Simulation summary

Formula	Space group	Method	Largest atom-resolved magnetic moment [μ_B]	μ0M [T]
Zr2TiI6	P21/m	r2SCAN+rVV10	1.16	0.00